DFT results

1. GaInO<sub>3</sub> (C2/m): r2SCAN shortest O nearest-neighbour distance 1.833 Å, maximum first-shell O–neighbour separation r<sub>max</sub> 2.366 Å
2. SSeSn, free-standing 2D crystal, at the lattice parameters of WSSe: LDA near-Fermi-level density of states (DOS, window half-width ≈ 0.2 eV) 0.607 states/eV per atom
3. CuF<sub>4</sub>Ga (R-3m): SevenNet-0 (machine-learned potential) atomic volume 11 A^3/atom
4. Ca<sub>2</sub>I<sub>2</sub>MgN<sub>2</sub>Zn (Cmm2): HSE06@PBE calculated minimum direct band gap 1.764 eV
5. MoS<sub>3</sub>SeW (P3m1): PBEsol calculated bandgap energy 0.7 eV
6. As<sub>2</sub>Cu<sub>3</sub>K<sub>3</sub> (R-3m), +3% biaxial strain in (0001), no Poisson relaxation: PBEsol calculated minimum direct band gap 1.242 eV
7. PtS<sub>4</sub>Zr (P2/m), uniaxial strain ε = +1% along [001]: PBE+D3(BJ) (remark: doubtful) direction-averaged optical dielectric constant 13.81, orientationally averaged refractive index in the long-wavelength limit 3.717
8. Ba<sub>2</sub>Fe<sub>4</sub>S<sub>3</sub>Se<sub>3</sub> (Amm2): WC (remark: doubtful) near-Fermi-level density of states (DOS, window half-width ≈ 0.4 eV) 0.706 states/eV per atom
9. MoO<sub>8</sub>Pb<sub>2</sub>W (I-4), ε<sub>biax</sub> = -1.5% in the (100) plane: PBE (remark: doubtful) effective mass of electrons 1.17 m₀
10. AlAs<sub>4</sub>GaIn<sub>2</sub> (P-42m), at the lattice parameters of In<sub>2</sub>GaAlSb<sub>4</sub>: MACE-MPA-0 (machine-learned potential) Hill shear modulus 21.72 GPa, VRH Young's modulus 47.53 GPa, stiffness matrix element C11 41.82 GPa, stiffness matrix element C12 8.38 GPa, stiffness matrix element C13 8.55 GPa, stiffness matrix element C33 41.13 GPa
11. FeS<sub>3</sub>Sc (Pm-3m): LDA calculated bandgap energy 0.0 eV
12. Al<sub>5</sub>AsInN<sub>5</sub> (P3m1): PBEsol unit-cell parameter a 3.239 Å, c 16.90 Å, density 4.268 g/cm3, mean nearest-neighbour (NN) spacing 1.942 Å
13. Ba<sub>2</sub>LaO<sub>6</sub>Ta (Pmm2), under an applied pressure of 4 GPa: PET-OMat-S (machine-learned potential) atomic volume 18 A^3/atom
14. cubic barium titanate (Pm-3m): PBE bulk elastic modulus 164 GPa; vs experimental value: bulk modulus 200 GPa (cubic perovskite)
15. AlBiInP (R3m), ε<sub>biax</sub> = -1.5% in the (0001) plane: PBE (remark: doubtful) near-Fermi-level density of states (DOS, window half-width ≈ 0.2 eV) 0.028 states/eV per atom
16. cadmium chloride (CdCl<sub>2</sub>) (R-3m), +2% axial strain along [11-20] at fixed cross-section: PBE+D3(BJ) ε<sub>s</sub> 7